Calculated properties

- gaseous ScCl3(SMe2), name: trichloro(dimethyl sulfide)scandium: PBE0-D3(BJ)//ωB97X-D3(BJ) (remark: not checked against measurements) VIE 10.27 eV, AIE 9.34 eV, EA_v 0.28 eV, EA_ad 0.84 eV, negative-ion vertical detachment energy 1.40 eV
- gaseous NCl, name: nitrogen monochloride: CCSD(T)//ωB97X-D3(BJ) (remark: not checked against measurements) VIE 10.95 eV, AIE 10.77 eV, EA_v 0.46 eV
- gaseous TaCpCl4, name: tetrachloro(cyclopentadienyl)tantalum: ωB97M-V//ωB97X-D3(BJ) (remark: not checked against measurements) VIE 10.03 eV, AIE 9.24 eV, EA_v 2.17 eV, EA_ad 2.44 eV, negative-ion vertical detachment energy 2.61 eV
- gaseous Ti(NH2)4, name: tetraamidotitanium: r2SCAN-D4//ωB97X-D3(BJ) (remark: not checked against measurements) VIE 8.33 eV, AIE 7.77 eV, EA_ad -0.14 eV, negative-ion vertical detachment energy 0.36 eV
- gaseous PH2Et, name: ethylphosphine: B2GP-PLYP-D3(BJ)//ωB97X-D3(BJ) VIE 9.38 eV
- gaseous OtBu, name: tert-butoxyl radical: ωB97M-V//ωB97X-D3(BJ) (remark: not checked against measurements) VIE 9.79 eV, adiabatic ionization energy (rearranged cation) 5.83 eV, EA_v 1.54 eV, negative-ion vertical detachment energy 1.92 eV
- gaseous SbHF2, name: difluorohydridoantimony: PBE0-D3(BJ)//ωB97X-D3(BJ) (remark: not checked against measurements) VIE 10.80 eV, adiabatic ionization energy (rearranged cation) 9.24 eV, EA_ad 1.14 eV, negative-ion vertical detachment energy 2.87 eV
- gaseous InF3(py), name: trifluoro(pyridine)indium: ωB97M-V//ωB97X-D3(BJ) (remark: not checked against measurements) VIE 11.01 eV, adiabatic IP (cation fragments into a weakly bound complex) 10.41 eV, EA_v 0.72 eV, EA_ad 1.30 eV, negative-ion vertical detachment energy 1.69 eV
- gaseous AcOMe, name: methyl acetate: r2SCAN-D4//ωB97X-D3(BJ) (remark: this method's mean absolute error is over its lab check's limit) VIE 10.19 eV
- gaseous Zr(NEt2)2, name: bis(diethylamido)zirconium: r2SCAN-D4//ωB97X-D3(BJ) (remark: not checked against measurements; a ground state's spin is unsure; not a one-electron transition, so may not be a spectrum's first strong band) VIE 5.35 eV
- gaseous Al(C5Me5), name: (pentamethylcyclopentadienyl)aluminium: PBE0-D3(BJ)//ωB97X-D3(BJ) (remark: not checked against measurements) VIE 7.23 eV, AIE 6.89 eV
- gaseous SiFBrI, name: bromofluoroiodosilyl radical: B2GP-PLYP-D3(BJ)//ωB97X-D3(BJ) (remark: not checked against measurements) VIE 8.73 eV, EA_v 2.01 eV, EA_ad 2.97 eV, negative-ion vertical detachment energy 3.60 eV
- gaseous P(SH), name: (sulfanyl)phosphorus: CCSD(T)//ωB97X-D3(BJ) (remark: not checked against measurements; a ground state's spin is unsure) VIE 8.37 eV, AIE 8.27 eV, EA_v 1.23 eV, EA_ad 1.32 eV
- gaseous IrO3, name: iridium trioxide: ωB97M-V//ωB97X-D3(BJ) (remark: not checked against measurements; unsure, as CCSD(T) disagrees; the double hybrid and the other functionals disagree) VIE 10.94 eV, AIE 10.68 eV
- gaseous FeH2(CO)2, name: dicarbonyldihydridoiron: PBE0-D3(BJ)//ωB97X-D3(BJ) (remark: not checked against measurements) VIE 9.00 eV, adiabatic ionization energy (rearranged cation) 6.57 eV, EA_v 1.10 eV, EA_ad 1.60 eV, negative-ion vertical detachment energy 2.30 eV
- gaseous AlHCl2, name: dichlorohydridoaluminium: ωB97M-V//ωB97X-D3(BJ) VIE 11.84 eV, AIE 11.13 eV
- gaseous GaH2(NMe2), name: (dimethylamido)dihydridogallium: ωB97M-V//ωB97X-D3(BJ) VIE 8.30 eV
- gaseous SiBr, name: bromosilylidyne radical: CCSD(T)//ωB97X-D3(BJ) (remark: not checked against measurements) VIE 7.38 eV, EA_v 1.16 eV, EA_ad 1.35 eV, negative-ion vertical detachment energy 1.50 eV
- gaseous WCl, name: tungsten monochloride: ωB97M-V//ωB97X-D3(BJ) (remark: not checked against measurements; includes a large, rough spin-orbit shift) VIE 8.08 eV, AIE 7.91 eV, EA_v 1.63 eV, EA_ad 1.68 eV, negative-ion vertical detachment energy 1.74 eV
- gaseous AsH2Et, name: ethylarsine: CCSD(T)//ωB97X-D3(BJ) VIE 9.44 eV, AIE 8.83 eV
- gaseous c-C4H8, name: cyclobutane: B2GP-PLYP-D3(BJ)//ωB97X-D3(BJ) VIE 10.89 eV, AIE 9.61 eV
- gaseous Rh(PF3)4, name: tetrakis(trifluorophosphine)rhodium: ωB97M-V//ωB97X-D3(BJ) (remark: not checked against measurements) VIE 8.13 eV, AIE 6.82 eV, EA_v 2.81 eV, EA_ad 3.88 eV, negative-ion vertical detachment energy 4.84 eV
- gaseous AlCl(OEt), name: chloro(ethoxo)aluminium: CCSD(T)//ωB97X-D3(BJ) (remark: not checked against measurements) VIE 8.50 eV, AIE 7.22 eV, EA_v 1.49 eV, EA_ad 1.99 eV, negative-ion vertical detachment energy 2.50 eV
- gaseous Co(OMe), name: methoxocobalt: PBE0-D3(BJ)//ωB97X-D3(BJ) (remark: not checked against measurements; a ground state's spin is unsure; not a one-electron transition, so may not be a spectrum's first strong band) VIE 7.63 eV